With r2SCAN+rVV10, we obtain for hexafluoroacetylacetone (enol) adsorbed on α-cristobalite SiO2(101) with 4.9 single silanols per nm² (coverage 0.61 per nm², intact) a slab deformation energy of 0.14 eV, an adsorbate preparation energy of 0.02 eV, an interaction term of the adsorption energy, with adsorbate and surface in their deformed geometries of -0.90 eV and a non-local van der Waals contribution to the adsorption energy of -0.36 eV.